Calculated properties

ferroelectric orthorhombic hafnium(IV) oxide, Mg_Hf–V_O complex, charge +1, spin 1/2, on the O site with 3 Hf at a mean 2.10 Å, about C1 symmetry, nucleus: O with 2 Hf at 2.14 to 2.24 Å and 1 Mg at 2.24 Å, with the most spin by DD-PBE0 on HSE06 geometries (remark: this charge is never the stable one; the electron may be partly the host's own) → isotropic ¹⁷O HFCC -44.6 MHz, electron–nuclear dipolar coupling constant T for ¹⁷O (A∥ = A_iso + 2T) -123 MHz, ¹⁷O quadrupole coupling constant -13.9 MHz, Voronoi spin population of the atom 0.815 electrons
alpha-Al2O3 [R-3c], Mn on Al's site, charge 0, spin 2, about C1 symmetry, nucleus: O with 3 Al at 1.83 to 1.97 Å and 1 Mn at 2.07 Å, 2.07 Å from the atom with the most spin by hybrid DFT (HSE06) → isotropic ¹⁷O HFCC -9.51 MHz, electron–nuclear dipolar coupling constant T for ¹⁷O (A∥ = A_iso + 2T) -1.67 MHz, ¹⁷O quadrupole coupling constant 2.51 MHz, quadrupole asymmetry parameter 0.46, Voronoi spin population of the atom 0.046 electrons, atomic s spin population ρ_s (PAW sphere) 0.004 electrons
β-Ga2O3 [C2/m], Be on Ga's site next to S on O's site, charge 0, spin 1/2, on the Ga site with 4 O at a mean 1.84 Å and the O site with 3 Ga at a mean 1.91 Å, about Cs symmetry, nucleus: O with 3 Ga at 1.84 to 1.95 Å, 2.89 Å from the atom with the most spin, mean of 2 alike by r2SCAN on HSE06 geometries (remark: this charge is never the stable one; in a test radical the isotropic part was over 25% off the all-electron value) → isotropic ¹⁷O HFCC -15.6 MHz, electron–nuclear dipolar coupling constant T for ¹⁷O (A∥ = A_iso + 2T) -7.98 MHz
monoclinic ZrO2 [P21/c], Rh on Zr's site, charge -2, spin 1/2, about C1 symmetry, nucleus: O with 2 Zr at 2.00 to 2.11 Å and 1 Rh at 2.15 Å, 2.15 Å from the atom with the most spin by hybrid DFT (HSE06) (remark: this charge is never the stable one) → isotropic ¹⁷O HFCC -24.8 MHz, electron–nuclear dipolar coupling constant T for ¹⁷O (A∥ = A_iso + 2T) -2.59 MHz, ¹⁷O quadrupole coupling constant -2.95 MHz, quadrupole asymmetry parameter 0.24, Voronoi spin population of the atom 0.017 electrons, atomic s spin population ρ_s (PAW sphere) 0.003 electrons
ordered Hf0.5Zr0.5O2 [No. 7], W_Hf, polar orthorhombic phase, Hf and Zr in alternate (001) planes, charge 0, spin 1, about C1 symmetry, nucleus: O with 1 W at 2.04 Å, 1 Hf at 2.13 Å and 1 Zr at 2.16 Å, 2.04 Å from the atom with the most spin by DD-PBE0 on HSE06 geometries → isotropic ¹⁷O HFCC 2.08 MHz, electron–nuclear dipolar coupling constant T for ¹⁷O (A∥ = A_iso + 2T) 2.34 MHz, ¹⁷O quadrupole coupling constant 2.82 MHz, Voronoi spin population of the atom 0.076 electrons
A-type lanthanum sesquioxide, Ge_La, charge -2, spin 1/2, about C1 symmetry, nucleus: O with 1 Ge at 1.94 Å and 3 La at 2.37 to 2.55 Å, 1.94 Å from the atom with the most spin by DD-PBE0 on HSE06 geometries (remark: this charge is never the stable one) → isotropic ¹⁷O HFCC -7.34 MHz, electron–nuclear dipolar coupling constant T for ¹⁷O (A∥ = A_iso + 2T) -10.0 MHz, ¹⁷O quadrupole coupling constant -2.66 MHz, Voronoi spin population of the atom 0.072 electrons
rutile GeO2 [P42/mnm], N on O's site next to N on O's site, charge 0, spin 1, about C2h symmetry, nucleus: O with 3 Ge at 1.88 to 1.91 Å, 2.68 Å from the atom with the most spin, mean of 4 alike by hybrid DFT (HSE06) → isotropic ¹⁷O HFCC -4.27 MHz, electron–nuclear dipolar coupling constant T for ¹⁷O (A∥ = A_iso + 2T) -2.38 MHz, ¹⁷O quadrupole coupling constant 7.60 MHz, quadrupole asymmetry parameter 0.10, Voronoi spin population of the atom 0.030 electrons, atomic s spin population ρ_s (PAW sphere) 0.001 electrons
MgO [Fm-3m], N on O's site next to a vacancy of O, charge +2, spin 1/2, about C2 symmetry, nucleus: O with 6 Mg at 2.09 to 2.12 Å, 3.03 Å from the atom with the most spin, mean of 2 alike by hybrid DFT (HSE06) → isotropic ¹⁷O HFCC -2.71 MHz, electron–nuclear dipolar coupling constant T for ¹⁷O (A∥ = A_iso + 2T) -2.74 MHz, ¹⁷O quadrupole coupling constant -0.20 MHz, quadrupole asymmetry parameter 0.49, Voronoi spin population of the atom 0.014 electrons, atomic p spin population ρ_p (PAW sphere) 0.013 electrons